Calculated properties

## ordered Hf0.5Zr0.5O2 (space group No. 7), pair made of a substitutional F impurity at the O site and a substitutional Y impurity at the Zr site (FO–YZr), polar orthorhombic phase, Hf and Zr in alternate (001) planes, charge +1, spin 1/2, on the O site with 1 Hf and 2 Zr at a mean 2.11 Å, about C1 symmetry, nucleus: Hf with 7 O at 2.09 to 2.24 Å, 2.12 Å from the atom with the most spin
PBEsol on HSE06 geometries results
remark: a lower, rearranged state exists
net spin on the atom (in its Voronoi cell): -0.008 electrons

## cubic yttrium oxide, substitutional Al impurity at the Y site (AlY), charge -1, spin 1/2, on the Y site with 6 O at a mean 2.28 Å, about C1 symmetry, nucleus: Y with 6 O at 2.22 to 2.38 Å, 3.83 Å from the atom with the most spin
DD-PBE0 on HSE06 geometries results
net spin on the atom (in its Voronoi cell): 0.097 electrons

## 4H-silicon carbide, pair made of a substitutional vanadium impurity at the Si site and interstitial C, 4H polytype, charge +1, spin 1, on the quasi-cubic site of Si, about C3v symmetry, nucleus: V with 5 C at 1.75 to 2.24 Å and 3 Si at 2.58 Å, part of the defect and with the most spin
PBEsol on HSE06 geometries results
remark: the ground state is unsure
net spin on the atom (in its Voronoi cell): 0.771 electrons

## monoclinic zirconia (space group No. 14), substitutional Ru impurity at the Zr site (RuZr), charge +1, spin 3/2, about C1 symmetry, nucleus: Zr with 7 O at 2.05 to 2.33 Å, 3.37 Å from the atom with the most spin
DD-PBE0 on HSE06 geometries results
net spin on the atom (in its Voronoi cell): 0.005 electrons